HSE06 run on Ag2NiPdO4 (P2/m) finished: magnitude of the largest Ni magnetic moment within atomic spheres = 1.70 Bohr magnetons